DFT results

We ran rev-vdW-DF2 on the (010) surface of HfPt3Pd4 [Immm] (4.0 Å film) and found that its work function is 5.15 eV. We ran HSE06+D3 on an atomically thin sheet of PtSSe3Zr [Pm] (1 layer) (remark: doubtful) and found that its ionization energy is 5.90 eV. We ran vdW-DF-cx on the (110) surface of B2 PtAl [Pm-3m] (10.8 Å film) and found that its work function is 4.92 eV. We ran LDA on a hafnium substitutional on iridium in Ca5Ir3O12 [P-62m] (1 in 6) (remark: doubtful: it includes the strain energy of another functional's geometry) and found that its substitution energy is -7.32 eV. When a (110)-oriented slab of Al3LaSc2 (about 12 Å thick (on the ordered crystal's own axes), with Zn for the outermost Al) is calculated with HSE, the computed band gap is 0.00 eV. We ran HISS on an atomically thin sheet of S2Se2SnW [Cm] (2 layers) and found that its computed band gap is 0.00 eV. When the Al3TaTi2 (010) surface [Cmmm] (17.8 Å film) is calculated with HISS, the work function is 4.06 eV. We ran HSE on HfCo4As2 [P42/mnm] (remark: doubtful: it includes the strain energy of another functional's geometry) and found that its formation energy is -0.43 eV/atom.